Computed values

MgZnO2 in P-4m2 (+1% biaxial strain in the (001) plane) was studied in PET-MAD-S 1.6 (machine-learned potential), where its softest optical mode frequency at q = 0 (negative if unstable) equals 193.8 1/cm.